DFT results

Ca2AlF8 (C2/m), +4.5% shear, axes [100] and [010]; r2SCAN (remark: without LO-TO splitting); ω_max(Γ): 617 cm-1
Ga2Al3As2Sb3 (R3m), at 1.5 GPa; r2SCAN (remark: without LO-TO splitting); ω_max(Γ): 352 cm-1
V2NSb (P63/mmc), using the V2NAs cell parameters; r2SCAN; calculated bandgap: 0.00 eV
BaZn4GeSi2 (P4/mmm); optB88-vdW; volume: 20.4 Å3/atom
RuSn2 (I4/mcm), -1% biaxial strain in the (110) plane; PBEsol; average DOS within approximately ±0.2 eV of the Fermi level: 0.670 states/eV per atom; strain-induced change in total energy: 3.249 meV per atom; average in-plane normal stress (+ tensile, − compressive): -2.720 GPa
GaAl4N5 (I-4); PBEsol; volume: 10.7 Å3/atom
BaMgLa2O5 (Immm); r²SCAN+D3(BJ)-ATM; electron band mass: 0.85 m_e
La3Mg2Ga (P-3m1); PBEsol; volume: 28.0 Å3/atom